Computed values

gaseous Co(acnac)2, acnac: 4-methylamino-3-penten-2-onato / PBE0-D3(BJ) (remark: a ground state's spin is unsure) / dipole moment: 3.00 D / HOMO energy: -5.65 eV / calculated HOMO-LUMO gap: 4.98 eV / zero-point energy: 805.9 kJ/mol / standard entropy at 298 K: 624 J/(mol K) / harmonic wavenumber of the strongest infrared band: 1572 cm-1